We ran rev-vdW-DF2 on ZrI3 (zirconium iodide) in P6_3/mcm, no. 193 (remark: has imaginary modes) and found that its ω_max (no LO–TO splitting) is 197 cm-1, its E_ZPE is 0.018 eV/atom and its molar vibrational entropy at 298 K (per mole of formula units) is 195.6 J/(mol K). When α-Al2O3 is calculated with rev-vdW-DF2, the ω_max (no LO–TO splitting) is 815 cm-1, the E_ZPE is 0.090 eV/atom and the molar vibrational entropy at 298 K (per mole of formula units) is 54.1 J/(mol K). We ran rev-vdW-DF2 on RhH in Fm-3m and found that its ω_max (no LO–TO splitting) is 592 cm-1, its E_ZPE is 0.050 eV/atom and its molar vibrational entropy at 298 K (per mole of formula units) is 48.8 J/(mol K). We ran rev-vdW-DF2 on NbI5 (niobium iodide) in P-1, no. 2 (remark: has imaginary modes) and found that its ω_max (no LO–TO splitting) is 226 cm-1, its E_ZPE is 0.017 eV/atom and its molar vibrational entropy at 298 K (per mole of formula units) is 309.0 J/(mol K). When Co3B (cobalt boride) in Pnma, no. 62 is calculated with rev-vdW-DF2, the ω_max (no LO–TO splitting) is 625 cm-1, the E_ZPE is 0.053 eV/atom and the molar vibrational entropy at 298 K (per mole of formula units) is 90.2 J/(mol K). We ran rev-vdW-DF2 on MoOCl3 in P21/c (remark: has imaginary modes; open d shells are described poorly without a U) and found that its ω_max (no LO–TO splitting) is 1010 cm-1, its E_ZPE is 0.044 eV/atom and its molar vibrational entropy at 298 K (per mole of formula units) is 162.1 J/(mol K). We ran rev-vdW-DF2 on Ti7P4 (titanium phosphide) in C2/m, no. 12 and found that its ω_max (no LO–TO splitting) is 460 cm-1, its E_ZPE is 0.049 eV/atom and its molar vibrational entropy at 298 K (per mole of formula units) is 242.8 J/(mol K). When D022 NbAl3 is calculated with rev-vdW-DF2, the ω_max (no LO–TO splitting) is 387 cm-1, the E_ZPE is 0.047 eV/atom and the molar vibrational entropy at 298 K (per mole of formula units) is 91.7 J/(mol K). When Ta3O8 (tantalum oxide) in Pmma, no. 51 is calculated with rev-vdW-DF2 (remark: open d shells are described poorly without a U), the ω_max (no LO–TO splitting) is 966 cm-1, the E_ZPE is 0.062 eV/atom and the molar vibrational entropy at 298 K (per mole of formula units) is 251.0 J/(mol K). We ran rev-vdW-DF2 on beta-Nb3Br8 (remark: open d shells are described poorly without a U) and found that its ω_max (no LO–TO splitting) is 301 cm-1, its E_ZPE is 0.028 eV/atom and its molar vibrational entropy at 298 K (per mole of formula units) is 398.2 J/(mol K). We ran rev-vdW-DF2 on V4P3 in Cmcm and found that its ω_max (no LO–TO splitting) is 485 cm-1, its E_ZPE is 0.053 eV/atom and its molar vibrational entropy at 298 K (per mole of formula units) is 145.4 J/(mol K). We ran rev-vdW-DF2 on Sc3P (scandium phosphide) in Pnma, no. 62 and found that its ω_max (no LO–TO splitting) is 331 cm-1, its E_ZPE is 0.037 eV/atom and its molar vibrational entropy at 298 K (per mole of formula units) is 115.0 J/(mol K). When ZrI4 (zirconium iodide) in C2/c, no. 15 is calculated with rev-vdW-DF2 (remark: has imaginary modes), the ω_max (no LO–TO splitting) is 221 cm-1, the E_ZPE is 0.017 eV/atom and the molar vibrational entropy at 298 K (per mole of formula units) is 255.4 J/(mol K). We ran rev-vdW-DF2 on ZnBr2 (zinc bromide) in I4_1/acd, no. 142 and found that its ω_max (no LO–TO splitting) is 221 cm-1, its E_ZPE is 0.022 eV/atom and its molar vibrational entropy at 298 K (per mole of formula units) is 134.5 J/(mol K). When RuBr3 (ruthenium bromide) in P6_3/mcm, no. 193 is calculated with rev-vdW-DF2 (remark: has imaginary modes; open d shells are described poorly without a U), the ω_max (no LO–TO splitting) is 251 cm-1, the E_ZPE is 0.027 eV/atom and the molar vibrational entropy at 298 K (per mole of formula units) is 154.3 J/(mol K). When RuP in Pnma is calculated with rev-vdW-DF2 (remark: has imaginary modes), the ω_max (no LO–TO splitting) is 436 cm-1, the E_ZPE is 0.044 eV/atom and the molar vibrational entropy at 298 K (per mole of formula units) is 56.0 J/(mol K).